Mg6CBi2 (Fm-3m) was studied in r2SCAN meta-GGA, where its formation energy equals -0.14 eV per atom. the rubidium potassium tantalum oxide RbK7Ta8O24 (Pm-3m) was studied in r2SCAN meta-GGA, where its formation energy equals -2.92 eV per atom. Within r2SCAN meta-GGA, Hf4Ta8Sb3As (Cm) is found to have a formation energy of -0.37 eV per atom. Within r2SCAN meta-GGA, the tantalum tungsten boride Ta3W2B12 (P6/mmm) is found to have a formation energy of -0.52 eV per atom. Within r2SCAN meta-GGA, molybdic oxide (Ama2) is found to have a formation energy of -2.00 eV per atom. In the lab, MoO3 (orthorhombic MoO3 type, Pnma) shows a formation enthalpy of -180.3 kcal/mol (298 K). Cs2ZnSnS4 (C2/c) was studied in r2SCAN+rVV10, where its formation energy equals -1.12 eV per atom. Within GGA-PBEsol, the scandium aluminum carbide ScAl2C2 (P-3m1) is found to have a formation energy of -0.36 eV per atom. α-germanium(II) telluride was studied in r2SCAN+rVV10, where its formation energy equals -0.04 eV per atom. When it is measured, the formation enthalpy is -7.8 kcal/mol (298 K).